Simulation summary

HfCp(NMe2)3 adsorbed on bare Ru(0001), coverage 0.99 per nm², intact by vdW-DF2 → shortest bond from adsorbate N to surface Ru 2.35 Å
gaseous Sc(OMe)2, name: dimethoxoscandium by binary-encounter-Bethe (BEB) theory on Hartree-Fock orbitals with an ωB97M-V threshold (remark: not checked against measurements; Hartree-Fock's electronic state may differ from DFT's) → electron-impact ionization rate coefficient (Maxwellian electrons, kT = 2 eV) 1.8e-15 m³/s, electron-impact ionization rate coefficient (Maxwellian electrons, kT = 3 eV) 6.8e-15 m³/s, electron-impact ionization rate coefficient (Maxwellian electrons, kT = 5 eV) 2.6e-14 m³/s, electron-impact ionization rate coefficient (Maxwellian electrons, kT = 10 eV) 1e-13 m³/s
w-AlN, H interstitial next to a H interstitial ($\mathrm{H_{i}}$–$\mathrm{H_{i}}$), in its lowest form at each charge by DD-r2SCAN (remark: the pair may not be bound; not checked against measurements) → relaxation volume (charge -2, Fermi level at the valence band top) 8.2 Å³, relaxation volume (charge -2, Fermi level at the conduction band bottom) -5.8 Å³, slope of the formation energy with tensile biaxial strain in the (001) plane (charge -2, Fermi level at the valence band top) -290 meV/%, slope of the formation energy with tensile strain under uniaxial stress along [100] (charge -2, Fermi level at the valence band top) -103 meV/%
gas-phase reaction [InEt]2 → 2 InEt by ωB97M(2)//PBE0-D3(BJ) → dissociation enthalpy at 298 K 38.3 kJ/mol
bare silicon (001) wafer surface, 2×1 reconstructed, reaction SiH3CH3(g) → SiH2CH3* + H* (dissociative adsorption) at the two atoms of one dimer (bare Si and bare Si), 2.36 nm² cell by rev-vdW-DF2//r2SCAN+rVV10 (remark: not checked against measurements) → adsorption energy before reaction (negative if bound) -0.56 eV, reaction energy (from the separated reactants to the product) -2.12 eV
the gas-phase dissociation GaMe(NHMe)⁻ → GaMe + NHMe⁻ by ωB97M-V//ωB97X-D3(BJ) (remark: not checked against measurements) → dissociation energy at 0 K 2.57 eV
4H-SiC, Li-on-Si substitution (LiSi), 4H polytype, quasi-cubic (k) Si site, charge -3, no free-carrier scattering, averaged over directions by r2SCAN + T-matrix and Boltzmann transport (remark: this method missed its lab check on dopants that give free carriers; the defect's scattering is probably a little low) → lattice thermal conductivity at 300 K (1e17 defects/cm³) 428 W/(m K), lattice thermal conductivity at 300 K (1e18 defects/cm³) 425 W/(m K), lattice thermal conductivity at 300 K (1e19 defects/cm³) 399 W/(m K), lattice thermal conductivity at 300 K (1e20 defects/cm³) 279 W/(m K), lattice thermal conductivity at 300 K (1e21 defects/cm³) 121 W/(m K)
one HF molecule on free-standing graphene with a divacancy whose 4 rim atoms are replaced by O by r2SCAN+rVV10 → zero-point correction to the energy relative to the free gas (at the transition state for passing through) 0.125 eV
Cl at the coincidence interface of Ir(111) with TiN(001), one solute atom per 1.02 nm², matched at 16:11 surface cells, rotated by 4.3°, TiN strained by 3.6% and 0.3% by r²SCAN (remark: not checked against measurements; an idealized interface, with no sites tried inside the TiN) → free-surface segregation energy from a substitutional site in bulk Ir (negative if bound) (solute on the TiN fracture surface) -7.05 eV
MoO$_2$(CH$_3$)I + H → MoO$_2$I + CH$_4$ reaction with all species adsorbed on Mo(110) by rev-vdW-DF2 (remark: the saddle is only one stage's, and another may be higher; DFT didn't follow the whole path) → Mo-C distance in the transition state (breaking bond) 2.23 Å, C-H distance in the transition state (forming bond) 1.50 Å, magnitude of the transition state's imaginary frequency (rigid slab) 883 cm-1, net Bader charge on the adsorbate in the transition state -2.08 e, zero-point correction to the forward barrier -0.01 eV
aqueous conversion of [Ti(NO2)(OH)3(H2O)] (distorted octahedral, singlet, ligand bound by 2 O) to [Ti(NO2)(OH)3(H2O)2] (octahedral, singlet, ligand bound by 1 O), balanced by liquid water; ligand, in any protonation state: nitrite by r2SCAN-D4/SMD//B3LYP-D4 with no outer waters (remark: not checked against measurements) → standard Gibbs energy change at 25 °C 8.1 kJ/mol
XeF$_2$ adsorbate on the clean (110) face of rutile-structured SnO$_2$, coverage 0.78 per nm², reacted: split into XeF (on O) and F (on Sn), 1 Xe-F bond opened by rev-vdW-DF2//r2SCAN+rVV10 (remark: not checked against measurements; depends on the slab's thickness; other products may be lower) → reactive adsorption energy from the gas (negative if exothermic) -1.85 eV
amorphous In-Ga-Zn oxide (In:Ga:Zn = 3:1:1), metal atom (of those within 4 Å) whose 1s level changes most at an O vacancy (charge +2) by LAK ΔSCF on r2SCAN geometries (remark: not checked against measurements; a learned potential made the glass; without the cell's charged background, about 0.2 eV higher per unit of positive charge; some sites include a lasting rearrangement of the glass) → core-level Zn 2p binding-energy shift (relative to its element's mean in the defect-free film, mean over 5 sites where that is Zn) 0.66 eV, core-level Zn 2p binding-energy shift (relative to its element's mean in the defect-free film, lowest of 5 sites where that is Zn) 0.44 eV, core-level Zn 2p binding-energy shift (relative to its element's mean in the defect-free film, highest of 5 sites where that is Zn) 0.97 eV
an isolated pair of neutral Kr and Sr atoms, lowest electronic state found, head-on collision, by centre-of-mass energy by scalar-relativistic MP2 (remark: not checked against measurements) → distance of closest approach (at 3000 eV) 0.447 Å
SiClF2 adsorbed on Si-terminated hexagonal MoSi2(10-11) by rev-vdW-DF2 (remark: this method missed its lab check; some starts fell apart, so it may be short-lived) → formation energy (against HF(g), SiH4(g), HCl(g) and H2(g)) -4.01 eV
an O vacancy in amorphous In-Ga-Zn oxide (In:Ga:Zn = 4:2:3) by HSE (remark: a learned potential made the glass; not checked against measurements) → standard deviation over sites of the lowest single-hop barrier (charge +2, the vacancy moves) 0.32 eV
NH$_3$-assisted hydrolysis of the Si–N bond in the silicon nitride cluster model Si(NH$_2$)$_2$(OH)-NHSiH$_3$ in aqueous solution, 3 further explicit waters, etchant at 1 mol/L, associative path by r2SCAN-D4/SMD//B3LYP-D4 (remark: this method missed its lab check) → Gibbs energy of the fourth intermediate relative to the separated reactants (adduct, 25 °C) 5.4 kJ/mol, Gibbs energy of the fifth transition state relative to the separated reactants (Si-N breaks, 25 °C) 7.6 kJ/mol, Gibbs energy of the product complex relative to the separated reactants (25 °C) -35.1 kJ/mol
2-atom Cu cluster on hydroxylated monoclinic HfO2(-111), with 2.3 terminal OH and 2.3 bridging OH per nm², lowest form found, unreacted with the surface by HSE06+D3(BJ)//r2SCAN+rVV10 (remark: the same calculation in r2SCAN+rVV10 missed its lab check) → binding energy per atom against isolated adatoms (positive if bound) 1.01 eV, energy to detach one atom as an isolated adatom 2.03 eV, binding energy per atom against free atoms (positive if bound) 2.10 eV
SiOCN (amorphous, 11 at% H, model formula Si$_{40}$O$_{40}$N$_{18}$C$_{10}$H$_{14}$), reaction Si-N + HF → Si-F + H-N of one molecule with one Si-N bond, at one 1.72 Å bond picked as typical, with the attacked Si bonded to 2 O and 2 N, and the leaving N to 3 Si at angles of 122° and 127° to the bond by PBE0-D3(BJ) on r2SCAN+rVV10 geometries (remark: the glass is a bond-switching model) → calculated gap of the cell at Γ (before the molecule comes) 6.04 eV, calculated gap of the cell at Γ (with the molecule beside it, before it reacts) 6.04 eV
nitrided SiO2 on Si(001), Si atom (bonded to 1 O at 1.64 Å, 2 N at 1.76 to 1.82 Å and 1 Si at 2.44 Å; 1.3 Å into the amorphous SiO2 from the interface) in a stack by HSE (remark: one small model of the interface) → intrinsic-atomic-orbital (IAO) charge of Si (ground state) 1.27 e
tetragonal (P42/nmc) Hf0.5Zr0.5O2 with Ce on 12.5% of the cation sites, clamped to the polar phase's (001) plane at 0% biaxial strain, in its own lowest orientation, one quasi-random Hf14Zr14Ce4O64 cell by r2SCAN+rVV10 (remark: this method missed its lab check) → mean static permittivity (at fixed strain) 69.6, static permittivity normal to the film (at fixed strain, with its fourfold axis in the film's plane) 97.1, lowest principal static permittivity (at fixed strain) 20.3, middle principal static permittivity (at fixed strain) 82.6, highest principal static permittivity (at fixed strain) 106.0
V_O in amorphous Ga-Zn-O (Ga:Zn = 1:2 at. ratio), 156-atom sample no. 2, Fermi level at the conduction band minimum, against ½O2 by DD-PBE0 (remark: a learned potential made the glass; not checked against measurements) → formation energy at the most stable site (charge +2) 3.71 eV
non-crystalline In–Ga–Zn oxide with [In]:[Ga]:[Zn] = 2:1:3, O atom (bonded to 2 In and 1 Zn; to 2 In and 2 Zn without the defect; 3.52 Å from the defect) at interstitial H (charge +1; as a hydroxyl; nearest metals Zn at 2.3 Å, In at 2.3 Å, Zn at 2.4 Å, Ga at 2.7 Å and Zn at 3.0 Å) by r²SCAN (remark: not checked against measurements; a learned potential made the glass; without the cell's charged background, about 0.2 eV higher per unit of positive charge; with the core hole its sign may differ) → initial-state O 1s binding-energy shift (relative to its element's mean in the defect-free film) 0.15 eV, initial-state O 1s binding-energy shift (relative to the same atom without the defect) 0.07 eV
gas-phase dissociative ionization e⁻ + ZnMeF → ZnMe + F⁺ + 2 e⁻ by PBE0-D3(BJ)//ωB97X-D3(BJ) (remark: not checked against measurements) → thermochemical threshold energy at 0 K 22.79 eV